First-principles data

One impact of a neutral 25 eV Ar atom on pristine (100) facet of MgO (incident along the normal, aimed at a point 0.1 Å from the highest Mg atom, on a line that passes 0.10 Å from Mg at the top and 0.09 Å from O 2.1 Å below the top, slab at 0 K, depths below the host's highest atom, negative above it) was studied in r2SCAN molecular dynamics (remark: the total energy wasn't well conserved; one trajectory, not a mean), where its kinetic energy of the projectile (at 61.1 fs) equals 0.61 eV, its kinetic energy of the projectile (at 83.2 fs) equals 2.70 eV, its kinetic energy of the projectile (at 100.2 fs) equals 3.60 eV, its kinetic energy of the projectile (at 115.2 fs) equals 3.74 eV, its kinetic energy of the projectile (at 130.1 fs) equals 3.72 eV and its kinetic energy of the projectile (at 145.1 fs) equals 3.69 eV. Within r2SCAN molecular dynamics, one impact of a neutral 25 eV Cl atom on Si(100)-(2×1):Cl with one Cl per dimer Si atom (0° incidence, line of flight 1.91 Å from Si located 1.2 Å under the top and 0.14 Å from Si located 2.5 Å under the top, surface temperature 0 K, depths relative to the host's highest atom, below positive) (remark: one trajectory, not a mean) is found to have a kinetic energy of the projectile (at 545.4 fs) of 0.09 eV.